First-principles data

Q: What does GGA-PBEsol give for interstitial C at the asymmetric 33.6° grain boundary (-2 -13 5)/(-3 -3 2) (Σ33) in bcc Mo (site ranked 3 of 76 from the most stable by a learned potential, 0.72 solute atoms per nm²) (remark: not checked against measurements)?
A: The solute segregation energy with respect to the most stable solute site in bulk Mo (negative for attraction) is -2.21 eV.